compound & symmetry & system & functional & calculated bandgap [eV] & experiment \\
\hline
GaInAs2 (110) & Pmc2_1, No. 26 & 10.7 Å film & HSE & 1.40 & Ga0.5In0.5As (alloy, F-43m): band gap = 0.72 eV (polycrystal, 300 K, direct, n = 5e16 to 2.5e18 cm-3, photoconductivity) \\